DFT results

* IrZrCa (P4/nmm, tetragonal): r2SCAN elastic constant (C11) 129 GPa, elastic constant (C12) 62.9 GPa, elastic constant (C13) 54.8 GPa, elastic constant (C33) 83.3 GPa, elastic constant (C44) 4.5 GPa, elastic constant (C66) 40.3 GPa